Computed values

Formula, Case, Functional, Remark, Result
a regular In-O bond near the interface of amorphous SiO2 on amorphous InGaZnO4 (model 2), "0.4 Å into the amorphous SiO2 from interface 1, total charge 0, reaction: among the atoms of In-O + H2, a step that breaks H-H and forms In-H and O-H", HSE06 + transition-state theory with a kT/h prefactor, one path at one site in one model; a more direct path may be much lower; not checked against measurements, log10 of the ZPE-corrected forward rate constant in s⁻¹ at 125 °C -6.9; log10 of the ZPE-corrected forward rate constant in s⁻¹ at 400 °C 1.4; decadic logarithm of the ZPVE-corrected rate constant of the reverse reaction in s⁻¹ at 125 °C 10.6; decadic logarithm of the ZPVE-corrected rate constant of the reverse reaction in s⁻¹ at 400 °C 11.8
silicon dangling bond with two O back-bonds and one Si back-bond near the SiO2/Si(001) interface (model no. 2), "0.9 Å into the amorphous SiO2 from interface 1, total charge 0, reaction: Si-H + H′2 → Si-H′ + HH′", r2SCAN+rVV10 + transition-state theory with a kT/h prefactor, one path at one site in one model; the same calculation in HSE06 missed its lab check, log10 of the ZPE-corrected forward rate constant in s⁻¹ at 125 °C -15.5; log10 of the ZPE-corrected forward rate constant in s⁻¹ at 400 °C -3.7; decadic logarithm of the ZPVE-corrected rate constant of the reverse reaction in s⁻¹ at 125 °C -17.3; decadic logarithm of the ZPVE-corrected rate constant of the reverse reaction in s⁻¹ at 400 °C -4.7
Si dangling bond backed by two Si and one Ge near the interface of the HfO2/SiO2 stack on Si0.75Ge0.25(001) strained to Si, "0.4 Å into the Si0.75Ge0.25 from interface 1, the upper (001) face of Si0.75Ge0.25 against SiO2, total charge 0, reaction: Si• + H2 → Si-H + H", r2SCAN + transition-state theory with a kT/h prefactor, "one path at one site in one model; the released atom ends up bonded, not free; a higher saddle may be missing; the same calculation in HSE06 missed its lab check", log10 of the ZPE-corrected forward rate constant in s⁻¹ at 125 °C -2.5; log10 of the ZPE-corrected forward rate constant in s⁻¹ at 400 °C 4.0
an O vacancy near the interface of Al2SiO5 on GaN(0001), "5.0 Å into the amorphous Al2SiO5 from interface 1, the Ga face, (0001), of GaN against Al2SiO5, total charge +1, reaction: H in the O vacancy → the vacancy + H on a nearby anion", HISS + transition-state theory with a kT/h prefactor, one path at one site in one model; not checked against measurements, log10 of the ZPE-corrected forward rate constant in s⁻¹ at 125 °C -21.3; log10 of the ZPE-corrected forward rate constant in s⁻¹ at 400 °C -7.1
Si DB backed by three Si atoms near the Si(001)/Si2N2O interface, "1.0 Å into the Si from interface 2, total charge 0, reaction: Si-H + H2O → Si-OH + H2", r2SCAN + transition-state theory with a kT/h prefactor, one path at one site in one model; the bonds that change differ from those named; not checked against measurements, log10 of the ZPE-corrected forward rate constant in s⁻¹ at 125 °C -1.3; log10 of the ZPE-corrected forward rate constant in s⁻¹ at 400 °C 4.7; decadic logarithm of the ZPVE-corrected rate constant of the reverse reaction in s⁻¹ at 125 °C -2.2; decadic logarithm of the ZPVE-corrected rate constant of the reverse reaction in s⁻¹ at 400 °C 4.2
"near-interface Si dangling bond (back bonds: 2 Si, 1 O) in a HfO2/SiO2/Si(001) stack", "0.6 Å into the Si from interface 1, the upper (001) face of Si against SiO2, total charge 0, reaction: Si-H → bare Si + H in a nearby bond", RPBE + transition-state theory with a kT/h prefactor, one path at one site in one model; the same calculation in HSE06 missed its lab check, log10 of the ZPE-corrected forward rate constant in s⁻¹ at 125 °C -22.3; log10 of the ZPE-corrected forward rate constant in s⁻¹ at 400 °C -7.7
Ge_2O≡Ge dangling bond near the Ge(001)/GeO2 interface, "0.9 Å into the Ge from interface 1, total charge 0, reaction: Ge• + H2 → Ge-H + H", LC-ωPBE + transition-state theory with a kT/h prefactor, "one path at one site in one model; the released atom ends up bonded, not free; not checked against measurements", log10 of the ZPE-corrected forward rate constant in s⁻¹ at 125 °C -0.3; log10 of the ZPE-corrected forward rate constant in s⁻¹ at 400 °C 5.3
Ge DB backed by three Ge atoms near the Ge(001)/HfO2 interface, "0.7 Å into the Ge from interface 2, the lower (001) face of Ge against HfO2, total charge +1, reaction: Ge-H + H in a bond of the channel → bare Ge + H2", HSE06 + transition-state theory with a kT/h prefactor, "one path at one site in one model; an end point may not be fully relaxed; may include a change elsewhere in the stack; more than one step, with one saddle converged; the reactants have a lower arrangement; not checked against measurements", log10 of the ZPE-corrected forward rate constant in s⁻¹ at 125 °C 3.7; log10 of the ZPE-corrected forward rate constant in s⁻¹ at 400 °C 7.7
an O vacancy near the interface of Al2O3 on cation-terminated In0.5Ga0.5As(001), "5.8 Å into the amorphous Al2O3 from interface 1, the upper cation-terminated (001) face of In0.5Ga0.5As against Al2O3, total charge +2, reaction: H in the O vacancy + H on a nearby anion → the vacancy + H2", HISS + transition-state theory with a kT/h prefactor, one path at one site in one model; not checked against measurements, log10 of the ZPE-corrected forward rate constant in s⁻¹ at 125 °C 8.0; log10 of the ZPE-corrected forward rate constant in s⁻¹ at 400 °C 10.2
Si DB backed by three Si atoms near the Si(001)/HfO2 interface, "0.7 Å into the Si from interface 2, the lower (001) face of Si against HfO2, total charge 0, reaction: Si• + H2O → Si-OH + H", HSE06 + transition-state theory with a kT/h prefactor, "one path at one site in one model; the molecule starts bonded to another atom; the released atom ends up bonded, not free; an end point may not be fully relaxed; more than one step, with one saddle converged; not checked against measurements", log10 of the ZPE-corrected forward rate constant in s⁻¹ at 125 °C 9.1; log10 of the ZPE-corrected forward rate constant in s⁻¹ at 400 °C 10.9
regular Ga-O bond near the a-Al2O3/a-InGaZnO4 interface, "1.1 Å into the amorphous InGaZnO4 from interface 2, total charge 0, reaction: Ga-O + H2 → Ga-H + H-O", r2SCAN+rVV10 + transition-state theory with a kT/h prefactor, one path at one site in one model; may include a change elsewhere in the stack; the bonds that change differ from those named; not checked against measurements, log10 of the ZPE-corrected forward rate constant in s⁻¹ at 125 °C 5.9; log10 of the ZPE-corrected forward rate constant in s⁻¹ at 400 °C 9.0
"near-interface V_O, SiO2 on Si-strained Si0.75Ge0.25(001)", "0.1 Å into the amorphous SiO2 from interface 1, total charge 0, reaction: Si-Si + HF → Si-F + H-Si", r2SCAN+rVV10 + transition-state theory with a kT/h prefactor, one path at one site in one model; not checked against measurements, log10 of the ZPE-corrected forward rate constant in s⁻¹ at 125 °C -5.4; log10 of the ZPE-corrected forward rate constant in s⁻¹ at 400 °C 2.3; decadic logarithm of the ZPVE-corrected rate constant of the reverse reaction in s⁻¹ at 125 °C -22.1; decadic logarithm of the ZPVE-corrected rate constant of the reverse reaction in s⁻¹ at 400 °C -7.6
a Si dangling bond (backed by three C) near the interface of nitrided SiO2 on the polar faces of 4H-SiC, "0.7 Å into the 4H-SiC from interface 1, the Si face, (0001), of 4H-SiC against nitrided SiO2, total charge 0, reaction: Si• + HF → Si-F + H", r2SCAN+rVV10 + transition-state theory with a kT/h prefactor, one path at one site in one model; the reactants have a lower arrangement; not checked against measurements, log10 of the ZPE-corrected forward rate constant in s⁻¹ at 125 °C 3.3; log10 of the ZPE-corrected forward rate constant in s⁻¹ at 400 °C 7.5
"Ge dangling bond with two Ge and one Si back-bond near the SiO2/Si0.25Ge0.75(001) interface, the Si0.25Ge0.75 relaxed", "0.5 Å into the Si0.25Ge0.75 from interface 2, total charge +1, reaction: Ge-H + H on an anion → bare Ge + H2", HSE06 + transition-state theory with a kT/h prefactor, one path at one site in one model; this method missed its lab check, log10 of the ZPE-corrected forward rate constant in s⁻¹ at 125 °C 6.5; log10 of the ZPE-corrected forward rate constant in s⁻¹ at 400 °C 9.4; decadic logarithm of the ZPVE-corrected rate constant of the reverse reaction in s⁻¹ at 125 °C 8.3; decadic logarithm of the ZPVE-corrected rate constant of the reverse reaction in s⁻¹ at 400 °C 10.4
a regular In-O bond near the interface of amorphous HfO2 on amorphous InGaZn4O7, "0.7 Å into the amorphous InGaZn4O7 from interface 2, total charge 0, reaction: among the atoms of In-O + H2O, a step that breaks Zn-O, O-Hf, Hf-O, Hf-O and O-H and forms In-O, Zn-O, Hf-O and O-H", HISS + transition-state theory with a kT/h prefactor, one path at one site in one model; a more direct path may be much lower; not checked against measurements, log10 of the ZPE-corrected forward rate constant in s⁻¹ at 125 °C 5.7; log10 of the ZPE-corrected forward rate constant in s⁻¹ at 400 °C 8.9; decadic logarithm of the ZPVE-corrected rate constant of the reverse reaction in s⁻¹ at 125 °C 7.8; decadic logarithm of the ZPVE-corrected rate constant of the reverse reaction in s⁻¹ at 400 °C 10.1
"unsaturated bond on a Ga atom bonded to three N atoms, close to the interface of Si3N4 on the polar faces of GaN", "0.6 Å into the GaN from interface 1, the Ga face, (0001), of GaN against Si3N4, total charge 0, reaction: Ga-H → bare Ga + H on a nearby anion", r2SCAN + transition-state theory with a kT/h prefactor, one path at one site in one model; not checked against measurements, log10 of the ZPE-corrected forward rate constant in s⁻¹ at 125 °C -6.2; log10 of the ZPE-corrected forward rate constant in s⁻¹ at 400 °C 1.9
O vacancy in the vicinity of the a-In2O3/a-HfO2 interface, "0.0 Å into the amorphous HfO2 from interface 1, total charge +2, reaction: H in the O vacancy + H on a nearby anion → the vacancy + H2", HSE06 + transition-state theory with a kT/h prefactor, one path at one site in one model; the start differs between HSE06 and r2SCAN; not checked against measurements, log10 of the ZPE-corrected forward rate constant in s⁻¹ at 125 °C -0.7; log10 of the ZPE-corrected forward rate constant in s⁻¹ at 400 °C 5.1
ordinary oxygen site in the vicinity of the interface of amorphous HfO2 on amorphous InGaZnO4, "0.8 Å into the amorphous HfO2 from interface 1, total charge +1, reaction: O-H → H on another O, sought towards the channel's middle", HISS + transition-state theory with a kT/h prefactor, one path at one site in one model; may include a change elsewhere in the stack; not checked against measurements, log10 of the ZPE-corrected forward rate constant in s⁻¹ at 125 °C 10.8; log10 of the ZPE-corrected forward rate constant in s⁻¹ at 400 °C 11.9
O vacancy in the vicinity of the a-In3GaZn2O8/a-Al2O3 interface, "5.1 Å into the amorphous Al2O3 from interface 2, total charge +1, reaction: H in the O vacancy → the vacancy + H on a nearby anion", r2SCAN + transition-state theory with a kT/h prefactor, one path at one site in one model; not checked against measurements, log10 of the ZPE-corrected forward rate constant in s⁻¹ at 125 °C -14.2; log10 of the ZPE-corrected forward rate constant in s⁻¹ at 400 °C -2.9; decadic logarithm of the ZPVE-corrected rate constant of the reverse reaction in s⁻¹ at 125 °C 6.7; decadic logarithm of the ZPVE-corrected rate constant of the reverse reaction in s⁻¹ at 400 °C 9.5
O vacancy in the vicinity of the a-InGa3Zn2O8/a-HfO2 interface, "5.5 Å into the amorphous HfO2 from interface 2, total charge +2, reaction: H in the O vacancy + H on a nearby anion → the vacancy + H2", HISS + transition-state theory with a kT/h prefactor, one path at one site in one model; not checked against measurements, log10 of the ZPE-corrected forward rate constant in s⁻¹ at 125 °C -10.2; log10 of the ZPE-corrected forward rate constant in s⁻¹ at 400 °C -0.6
trivalent Si center back-bonded to two N atoms and one O atom near the Si(001)/Si4O5N2 interface, "4.1 Å into the amorphous Si4O5N2 from interface 1, total charge 0, reaction: Si-H + HF → Si-F + H2", r2SCAN+rVV10 + transition-state theory with a kT/h prefactor, "one path at one site in one model; an end point may not be fully relaxed; more than one step, with one saddle converged; not checked against measurements", log10 of the ZPE-corrected forward rate constant in s⁻¹ at 125 °C 0.9; log10 of the ZPE-corrected forward rate constant in s⁻¹ at 400 °C 6.0
a Ge dangling bond (backed by two Si and one Ge) near the interface of SiO2 on relaxed Si0.5Ge0.5(001), "0.5 Å into the Si0.5Ge0.5 from interface 2, total charge 0, reaction: Ge• + H2 → Ge-H + H", HISS + transition-state theory with a kT/h prefactor, "one path at one site in one model; the released atom ends up bonded, not free; the same calculation in HSE06 missed its lab check", log10 of the ZPE-corrected forward rate constant in s⁻¹ at 125 °C -3.8; log10 of the ZPE-corrected forward rate constant in s⁻¹ at 400 °C 3.3
oxygen vacancy near the interface of (0001)-oriented GaN with Al2O3, "4.7 Å into the amorphous Al2O3 from interface 2, the N face, (000-1), of GaN against Al2O3, total charge +1, reaction: H in the O vacancy → the vacancy + H on a nearby anion", HSE06 + transition-state theory with a kT/h prefactor, one path at one site in one model; not checked against measurements, log10 of the ZPE-corrected forward rate constant in s⁻¹ at 125 °C -26.7; log10 of the ZPE-corrected forward rate constant in s⁻¹ at 400 °C -10.3; decadic logarithm of the ZPVE-corrected rate constant of the reverse reaction in s⁻¹ at 125 °C 10.7; decadic logarithm of the ZPVE-corrected rate constant of the reverse reaction in s⁻¹ at 400 °C 11.9
an N dangling bond (backed by two Si and one Ga) near the interface of Si3N4 on the polar faces of Al0.25Ga0.75N, "1.4 Å into the amorphous Si3N4 from interface 1, the metal face, (0001), of Al0.25Ga0.75N against Si3N4, total charge +1, reaction: N-H + H on an anion → bare N + H2", HSE06 + transition-state theory with a kT/h prefactor, one path at one site in one model; a lower spin state wasn't relaxed; not checked against measurements, log10 of the ZPE-corrected forward rate constant in s⁻¹ at 125 °C -49.7; log10 of the ZPE-corrected forward rate constant in s⁻¹ at 400 °C -23.9; decadic logarithm of the ZPVE-corrected rate constant of the reverse reaction in s⁻¹ at 125 °C 10.5; decadic logarithm of the ZPVE-corrected rate constant of the reverse reaction in s⁻¹ at 400 °C 11.7